First-principles data

When cobalt monoboride (CoB) in #62 (relaxed using the r2SCAN functional, b the shortest axis and a the longest) is calculated with LAK + Boltzmann transport with a constant mean free path (remark: the same calculation in r2SCAN missed its lab check; it has a gap, or nearly one, in some functional, so may be no metal), the weak-field ordinary Hall coefficient at 295 K with the magnetic field along the a axis is -15.2 ×10⁻¹⁰ m³/C, the low-field Hall coefficient R_0 for H ∥ b at T = 295 K is -19.1 ×10⁻¹⁰ m³/C, the ordinary Hall resistivity per unit field ρ_H/B at 295 K for weak B along c (negative for electron-like conduction) is 33.3 ×10⁻¹⁰ m³/C and the direction-averaged ordinary low-field Hall coefficient R_H at 295 K (negative for electrons) is -0.339 ×10⁻¹⁰ m³/C.
We ran r²SCAN + Boltzmann transport with a constant relaxation time on ZrPtGa in #189 (crystal structure from r2SCAN) (remark: this method missed its lab check on Hall coefficients for a constant mean free path; so anisotropic that a polycrystal's value can lie far from the mean; numerically unsure, as it hardly conducts in one direction) and found that its weak-field ordinary Hall coefficient at 295 K with the magnetic field along the a axis is 2.73 ×10⁻¹⁰ m³/C, its ordinary Hall resistivity per unit field ρ_H/B at 295 K for weak B along c (negative for electron-like conduction) is -27.5 ×10⁻¹⁰ m³/C and its direction-averaged ordinary low-field Hall coefficient R_H at 295 K (negative for electrons) is -7.34 ×10⁻¹⁰ m³/C.
We ran HSE06 + Boltzmann transport with a constant relaxation time on ScNi4As2 in P42/mnm (r2SCAN structure) (remark: the same calculation in r2SCAN missed its lab check on Hall coefficients for a constant mean free path; the mean Hall coefficient's sign depends on the scattering that is assumed; so anisotropic that a polycrystal's value can lie far from the mean) and found that its weak-field ordinary Hall coefficient at 295 K with the magnetic field along the a axis is 0.327 ×10⁻¹⁰ m³/C, its ordinary Hall resistivity per unit field ρ_H/B at 295 K for weak B along c (negative for electron-like conduction) is 3.84 ×10⁻¹⁰ m³/C and its direction-averaged ordinary low-field Hall coefficient R_H at 295 K (negative for electrons) is 1.50 ×10⁻¹⁰ m³/C.
When CaRu2As2 in #139 (crystal structure from r2SCAN) is calculated with HSE06 + Boltzmann transport with a constant relaxation time (remark: the same calculation in r2SCAN missed its lab check on Hall coefficients for a constant mean free path), the weak-field ordinary Hall coefficient at 295 K with the magnetic field along the a axis is 3.99 ×10⁻¹⁰ m³/C, the ordinary Hall resistivity per unit field ρ_H/B at 295 K for weak B along c (negative for electron-like conduction) is -2.41 ×10⁻¹⁰ m³/C and the direction-averaged ordinary low-field Hall coefficient R_H at 295 K (negative for electrons) is 1.86 ×10⁻¹⁰ m³/C.